M06-HF run on NaHSe in P4mm (remark: doubtful: differences from other cells or methods may come from unequal k-meshes, smearings or other settings) finished: theoretical band gap = 6.82 eV